Q: What does r2SCAN give for Fe4Pd15Bi (P4/mmm)?
A: The Fe 3d orbital occupancy per atom is 6.3, the iron 3d band centre (filled states only, Fermi level at zero) is -4.21 eV, the Pd 4d orbital occupancy per atom is 9.3, the palladium 4d band centre (filled states only, Fermi level at zero) is -2.95 eV, the Bi 6s orbital occupancy per atom is 1.7 and the bismuth 6s band centre (filled states only, Fermi level at zero) is -11.36 eV.

Q: What does r2SCAN give for AlTaO₄ (Pnc2, orthorhombic)?
A: The effective mass of holes in the c direction is 0.96 m_0, the hole effective mass along the a axis is 3.5 m_0 and the hole eff. mass (b direction) is 7.6 m_0.